Computed values

DFT (r2SCAN) gives the W-N pair (W(Mo)–N(S)) in 2H-molybdenum(IV) sulfide a binding energy (positive if they attract) (N_S(0) + W_Mo(0) → N_S–W_Mo(0)) of 0.08 eV and a binding energy (positive if they attract) (N_S(-1) + W_Mo(0) → N_S–W_Mo(-1)) of 0.07 eV.

hybrid DFT (HSE06) gives the Li-Ga pair (Li(Zn)–Ga(Zn)) in wurtzite zinc(II) oxide (remark: Li_Zn probably holds its hole too weakly here) a binding energy (positive if they attract) (Ga_Zn(+1) + Li_Zn(-1) → Ga_Zn–Li_Zn(0)) of 0.54 eV.

PBE0 predicts that Zr on Si's site next to interstitial Cu in α-quartz SiO2 (P3221) (remark: the host may rearrange around Zr_Si–Cu_i(-1); the host may rearrange around Cu_i(-1)) has a binding energy (positive if they attract) (Zr_Si(0) + Cu_i(-1) → Zr_Si–Cu_i(-1)) of 0.95 eV.

hybrid DFT (HSE06) predicts that the H-C pair (H(i)–C(O)) in monoclinic zirconium oxide (remark: C_O–H_i(+7) may not be converged; C_O(+6) may not be converged) has a binding energy (positive if they attract) (Fermi level at the host's own trapped hole's level) of -0.58 eV.